Within DFT-PBE, Ge2TeS (P4/mmm) is found to have an enthalpy of mixing ΔH_mix from the Fm3̄m end members GeS and GeTe of 101.7 meV per atom.